{"formula": "gaseous MoMe2", "case": "name: dimethylmolybdenum", "xc": "binary-encounter-Bethe (BEB) theory on Hartree-Fock orbitals with an ωB97M-V threshold", "remark": "not checked against measurements; Hartree-Fock's electronic state may differ from DFT's", "total ionisation cross section σ_ion for 50 eV electrons [Å²]": 11.7, "total ionisation cross section σ_ion for 70 eV electrons [Å²]": 12.1, "total ionisation cross section σ_ion for 100 eV electrons [Å²]": 11.6, "total ionisation cross section σ_ion for 200 eV electrons [Å²]": 9.08, "total ionisation cross section σ_ion for 500 eV electrons [Å²]": 5.28, "total ionisation cross section σ_ion for 1000 eV electrons [Å²]": 3.19}
{"formula": "Bi on Cl's site in free-standing monolayer BiOCl", "xc": "HSE06", "remark": "such values missed their lab check", "(2+/+) double donor level above the valence band [eV]": 2.20, "(2+/+) double donor level below the conduction band [eV]": 1.57, "vacuum-referenced (+2/+1) charge transition level [eV]": -5.98, "(+/0) donor level above the valence band [eV]": 2.32, "donor ionization energy (+/0) [eV]": 1.45, "vacuum-referenced (+1/0) charge transition level [eV]": -5.86}
{"formula": "BMe3 adsorbed on bare anatase TiO2(101)", "case": "molecular adsorption, coverage 0.86 nm⁻²", "xc": "HSE06-D3//r²SCAN+rVV10", "remark": "not checked against measurements", "E_ads (negative for stable adsorption) [eV]": -0.68}
{"formula": "gas-phase ion-pair formation e⁻ + AlH(OEt) → Al(OEt)⁺ + H⁻ + e⁻", "xc": "CCSD(T)//ωB97X-D3(BJ)", "remark": "not checked against measurements", "thermochemical threshold at 0 K [eV]": 9.35}
{"formula": "amorphous mixed oxide of indium, gallium and zinc in the atomic proportions 3:1:2", "case": "O atom (bonded to 2 In and 1 Zn; to 2 In and 2 Zn without the defect; 2.47 Å from the defect) at interstitial H (charge +1; as a hydroxyl; nearest metals Zn at 2.5 Å, In at 2.5 Å, Zn at 2.7 Å, In at 2.8 Å and Ga at 3.5 Å)", "xc": "r2SCAN", "remark": "not checked against measurements; a learned potential made the glass; includes a lasting rearrangement of the glass; without the cell's charged background, about 0.2 eV higher per unit of positive charge; with the core hole its sign may differ", "initial-state O 1s core-level shift (CLS) from the mean O binding energy in the defect-free film [eV]": 0.04, "change in the atom's initial-state O 1s binding energy on introducing the defect [eV]": -0.33}
{"formula": "the reaction SiHCl3* → SiCl3* + H* on Si-terminated TiSi(210) (axes b < c < a)", "xc": "harmonic transition-state theory on RPBE//rev-vdW-DF2", "log10(k1/s⁻¹), forward step, T = 200 °C": 12.8, "log10(k1/s⁻¹), forward step, T = 300 °C": 12.8, "log10(k1/s⁻¹), forward step, T = 400 °C": 12.8, "log10 of the reverse rate constant in s⁻¹ at 300 °C, per site at unit coverages": 9.5, "log10 of the reaction probability per gas-surface collision at 300 °C": -2.4}
{"formula": "gaseous Ru(Me-amd)2(CO)⁻", "case": "rearranged, anion of: carbonylbis(N,N'-dimethylacetamidinato)ruthenium", "xc": "ωB97M-V//ωB97X-D3(BJ)", "ground-state 2S + 1 value": 2}
{"formula": "polar orthorhombic (Pca21) ZrO2 with Ca on 3.12% of the cation sites and compensating vacancies on 1.56% of the O sites", "case": "(001) film at 0% biaxial strain, one quasi-random Zr31CaO63 cell, uniform polarization reversal with oxygen crossing the cation planes, through Pbcm", "xc": "PBEsol", "remark": "the same calculation in r2SCAN+rVV10 missed its lab check; real films switch at far lower fields", "intrinsic coercive field for forward switching, from the steepest slope of the energy path [MV/cm]": 15.5, "intrinsic Ec from the steepest slope of the path (backward) [MV/cm]": 15.4}
{"formula": "amorphous Si₃N₄ with surface densities of 4.3 NH₂ and 4.3 NH per nm²", "case": "reaction N-H* + IMe → N* and (IMe·H)* (IMe = 1,3-dimethylimidazol-2-ylidene), 1.16 nm² supercell, gas pressure 10 Pa", "xc": "transition-state theory on rev-vdW-DF2//r²SCAN+rVV10", "remark": "this method missed its lab check on sticking probabilities; its edge-sharing tetrahedra may be unusually reactive; one patch of a glass that a learned potential made; the slab has a lower form", "Arrhenius activation energy of the reaction from the adsorbed state at 250 °C [eV]": 0.33, "log10 of the surface reaction rate constant relative to the adsorbed state, k in s⁻¹, T = 250 °C": 8.1, "log10 of the backward rate constant (s⁻¹) at 250 °C": 12.9, "log10(forward TOF / s⁻¹) at 250 °C, without the back reaction": 3.5}
{"formula": "surface reaction TaI₂_ads + H_ads → TaI_ads + HI_ads on Al-terminated Al₃Ta(110)", "xc": "r²SCAN+rVV10//rev-vdW-DF2", "remark": "this method puts whole depositions too far uphill", "reaction energy for separately adsorbed reactants and products [eV]": 2.03}
{"formula": "the gas-phase reaction TaF2(OH)3 → TaF2(OH)2 + OH", "xc": "a collision-limit estimate on CCSD(T)//PBE0-D3(BJ)", "remark": "not checked against measurements", "common logarithm of an upper bound on the high-pressure-limit rate constant in s⁻¹ at 200 °C": -35.0, "common logarithm of an upper bound on the high-pressure-limit rate constant in s⁻¹ at 300 °C": -25.7, "common logarithm of an upper bound on the high-pressure-limit rate constant in s⁻¹ at 400 °C": -19.1}
{"formula": "gaseous GeH3(SH)", "case": "name: (sulfanyl)germane", "xc": "B2GP-PLYP-D3(BJ)//ωB97X-D3(BJ)", "remark": "not checked against measurements; the ion is at best metastable", "electron affinity (adiabatic) [eV]": -0.21, "VDE (anion) [eV]": 1.42}
{"formula": "Al₇BN₈", "sg": "Cm", "case": "As in an interstitial position (Asᵢ), chemically ordered alloy", "xc": "r²SCAN with HSE06 band edges", "remark": "a lower state may be missing; a charge may not be stable; a further charge may be stable; the carriers may be the host's own", "minimum stable charge q_min [e]": -3}
{"formula": "beta-gallium sesquioxide", "case": "missing Ga atom (v_Ga), Ga site type: 4 × O at mean 1.84 Å, spin polarization 1 μB at q = -2 and 0 μB at q = -3, metastable minimum used for q = -3", "xc": "HSE06 + one-dimensional multiphonon theory", "remark": "one charge is never the lowest (negative U); an unsure charge correction; the host also self-traps holes; from an extrapolated curve; other routes probably dominate; near or past the s-wave limit, so it only shows fast capture; such values missed their lab check badly, and real capture can be far faster", "direct multiphonon hole capture cross-section at 300 K, charge state -3 [cm²]": 9.7e-16, "direct multiphonon hole capture cross-section at 150 K, charge state -3 [cm²]": 6e-16, "direct multiphonon hole capture cross-section at 450 K, charge state -3 [cm²]": 2.2e-15, "direct multiphonon rate coefficient for hole capture at T = 300 K into the defect with initial charge q = -3 [cm³/s]": 5.9e-09, "activation energy of the hole capture cross section near 300 K for charge state -3 [eV]": 0.04}
{"formula": "amorphous mixed oxide of indium, gallium and zinc in the atomic proportions 1:1:2", "case": "O atom (of a hydroxyl; neighbours Ga at 1.85 Å (which has 4 O), In at 2.16 Å (5 O); H at 0.990 Å; 0.99 Å from the defect) at interstitial H (charge +1; as a hydroxyl; nearest metals Ga at 2.4 Å, Ga at 2.6 Å, In at 2.8 Å, Zn at 3.1 Å and In at 3.3 Å)", "xc": "LAK ΔSCF on r²SCAN geometries", "remark": "a learned potential made the glass; without the cell's charged background, about 0.2 eV higher per unit of positive charge", "O 1s BE shift vs. mean O BE of the defect-free film [eV]": 1.78}
{"formula": "gas-phase dissociative electron attachment e⁻ + Ti(NMe2)(OH) → Ti(NMe2)⁻ + OH", "xc": "ωB97M-V//ωB97X-D3(BJ)", "remark": "not checked against measurements", "thermochemical threshold at 0 K [eV]": 4.45}
{"formula": "wurtzite-type AlN containing O at 6.25% of anion sites and charge-balancing cation vacancies at 2.08% of cation sites", "case": "(0001)-oriented film, +2% biaxial strain, Al₄₇N₄₅O₃ supercell", "xc": "PBEsol", "remark": "the same calculation in r2SCAN+rVV10 missed its lab check", "optical dielectric constant normal to the c-axis": 4.49, "optical dielectric constant along the c-axis": 4.66}
{"formula": "decomposition of surface-bound Mo(OH)Cl₄ to surface-bound MoOCl₄ and hydrogen adatom on Mo(110)", "xc": "harmonic transition-state theory on rev-vdW-DF2", "remark": "this method missed its lab check on barriers; further bonds break past the saddle", "log10(k1/s⁻¹), forward step, T = 200 °C": 6.5, "log10(k1/s⁻¹), forward step, T = 300 °C": 7.7, "log10(k1/s⁻¹), forward step, T = 400 °C": 8.6, "log10 of the reverse rate constant in s⁻¹ at 300 °C, per site at unit coverages": -2.2}
{"formula": "amorphous mixed oxide of indium, gallium and zinc in the atomic proportions 5:1:3", "case": "O atom (bonded to 3 In and 1 Zn at 1.95 to 2.23 Å), defect-free, melt-quenched sample 2", "xc": "LAK on r²SCAN geometries", "remark": "such values missed their lab check; a learned potential made the glass", "electric quadrupole coupling constant C_Q of the O-17 nucleus [MHz]": 1.92}
{"formula": "Cl at the coincidence interface between Ru(0001) and β-Si₃N₄(0001)", "case": "one impurity atom per 1.58 nm², near-coincidence match of 25:3 surface cells, in-plane rotation 30°, misfit accommodated by straining Si₃N₄ 2.6% and 2.6%", "xc": "PBEsol", "remark": "the same calculation in r2SCAN missed its lab check; an idealized interface, with no sites tried inside the Si3N4", "solute-induced change in the work of separation per solute atom in the Rice-Wang model, solute on the Ru side after fracture (negative = embrittling) [eV]": -3.43}
{"formula": "pseudomorphic Fe film on Co(0001)", "xc": "rev-vdW-DF2", "remark": "the same calculation in r2SCAN+rVV10 missed its lab check on wetting", "per-atom energy of added monolayer 3 with the unstrained bulk metal as zero [eV]": 0.15}
{"formula": "4H-carborundum", "case": "missing C atom complexed with a missing C atom (v_C–v_C), 4H polytype, charge +2, on the C site with 4 Si at 1.89 Å and the C site with 4 Si at 1.88 to 1.90 Å, atom: Si with 2 C at 1.94 Å and 1 Si at 2.40 Å, 1.4 Å from the defect", "xc": "r2SCAN", "remark": "the vacancy's electrons may be shared out unevenly", "ground-state q_Bader(Si) [e]": 1.08, "change in Si Bader charge relative to the perfect crystal [e]": -1.65}
{"formula": "gas-phase reaction GaEt3(C2H4) → GaEt3 + C2H4", "xc": "ωB97M-V//PBE0-D3(BJ)", "remark": "this method missed its lab check; a ligand is only loosely held", "ΔH_diss(298 K) of the bond [kJ mol⁻¹]": 27.1, "ΔG_rxn at 298 K and 1 bar [kJ mol⁻¹]": -13, "ΔG_rxn at 500 K and 1 bar [kJ mol⁻¹]": -42, "ΔG_rxn at 700 K and 1 bar [kJ mol⁻¹]": -69}
{"formula": "amorphous In-Ga-Zn oxide (In:Ga:Zn = 3:2:1)", "case": "O atom (bonded to 4 In; 2.77 Å from the defect) at interstitial H (charge +1; as a hydroxyl; nearest metals Ga at 2.4 Å, In at 2.6 Å, In at 2.9 Å, In at 2.9 Å and In at 3.1 Å)", "xc": "r2SCAN", "remark": "such values missed their lab check; a learned potential made the glass; includes a lasting rearrangement of the glass", "electric quadrupole coupling constant C_Q of the O-17 nucleus [MHz]": -2.21, "quadrupole asymmetry parameter η": 0.85}
{"formula": "dried non-crystalline SiO₂ with strained, surface-exposed Si and an areal density of 1.4 free OH per nm²", "case": "band of the rock of CH3 bonded to Si (the highest in wavenumber of 3 such; 3 modes per cell) at the reacting site after the step O-H* + SiMe3(NMe2) → O-SiMe3* + HNMe2, cell covering 1.5 square nanometres", "xc": "r²SCAN+rVV10", "remark": "one small patch, and a learned potential made the glass; the product may have lower forms", "relative weight of the specified vibration in the band [%]": 77}
{"formula": "amorphous indium zinc oxide with an atomic In:Zn ratio of 1:2", "case": "O atom (bonded to 1 In and 3 Zn; 2.98 Å from the defect) at an O vacancy (charge +2; the missing O was bonded to 2 In and 2 Zn; nearest metals In at 2.2 Å, Zn at 2.3 Å, Zn at 2.4 Å, In at 2.6 Å and Zn at 3.4 Å)", "xc": "HSE06 on r²SCAN geometries", "remark": "such values missed their lab check; a learned potential made the glass; includes a lasting rearrangement of the glass", "electric quadrupole coupling constant C_Q of the O-17 nucleus [MHz]": -3.88}
{"formula": "moly disilicide", "sg": "I4/mmm", "case": "randomly distributed Mo vacancies, Mo-site fraction 37%, overall site fraction 12.2/100", "xc": "PBEsol", "remark": "many defects may have changed form on relaxing", "g(EF), electronic density of states per atom at the Fermi level [states/(eV atom)]": 0.24}
{"formula": "amorphous mixed oxide of indium, gallium and zinc in the atomic proportions 2:1:2", "case": "O atom (neighbours Ga at 1.91 Å (which has 3 O), Ga at 1.92 Å (4 O), Zn at 2.05 Å (6 O), Zn at 2.06 Å (4 O); 3.07 Å from the defect) at an O vacancy holding one H (charge 0; as H on metal; the missing O was bonded to 3 In and 1 Ga; nearest metals Ga at 1.8 Å, In at 2.4 Å, In at 2.5 Å, In at 2.6 Å and Ga at 3.4 Å)", "xc": "HSE06 on r²SCAN geometries", "remark": "not checked against measurements; a learned potential made the glass; it may ionize in a larger cell; this form is never the stable one in HSE06", "isotropic component of the ¹⁷O hyperfine tensor [MHz]": -50.1, "¹⁷O hyperfine coupling Axx (smallest-magnitude principal value) [MHz]": -40.5, "¹⁷O hyperfine tensor eigenvalue of second-largest magnitude [MHz]": -40.8, "largest-magnitude ¹⁷O A-tensor principal component [MHz]": -69.0}
{"formula": "the gas-phase ion-pair formation e⁻ + Si(vinyl)3 → Si(vinyl)2⁺ + C2H3⁻ + e⁻", "xc": "PBE0-D3(BJ)//ωB97X-D3(BJ)", "remark": "not checked against measurements", "thermochemical threshold at 0 K [eV]": 10.10}
{"formula": "bare W(110)", "case": "HfCl4 adsorbed on a full inhibitor layer of butyltrihydroxysilane (bound by Si(nBu)(OH)3 → SiC4H11O3* + ½ H2; 5.4 per nm²), 1.48 nm² cell, gas at 10 Pa", "xc": "transition-state theory on optB88-vdW//r²SCAN+rVV10", "remark": "not checked against measurements; with estimated vibrations", "log10 of the equilibrium fractional coverage by the intact molecule at 250 °C, ignoring reactions": -8.3}
{"formula": "polar Pca2₁ phase of HfO₂ with 18.8 cat.% Cr and compensating vacancies on 4.69% of O sites", "case": "cell and ions relaxed to zero stress, single Hf₂₆Cr₆O₆₁ SQS cell", "xc": "r²SCAN+rVV10", "remark": "not checked against measurements", "orientationally averaged ε∞": 4.86}
{"formula": "H-terminated Si(100)-(2×1), one H per surface dimer atom", "case": "reaction GeH4 → GeH3* + H* (opening one of the surface's Si-Si bonds), 1.18 nm² supercell, gas pressure 10 Pa", "xc": "transition-state theory on ωB97M-V//r²SCAN+rVV10", "remark": "r2SCAN+rVV10 missed its lab check on sticking probabilities", "log₁₀ of the net reaction rate per surface site (s⁻¹) at 150 °C, side reactions ignored": -26.5, "log₁₀ of the net reaction rate per surface site (s⁻¹) at 250 °C, side reactions ignored": -20.9, "log₁₀ of the net reaction rate per surface site (s⁻¹) at 350 °C, side reactions ignored": -17.1, "log₁₀ of the net reaction rate per surface site (s⁻¹) at 450 °C, side reactions ignored": -14.4}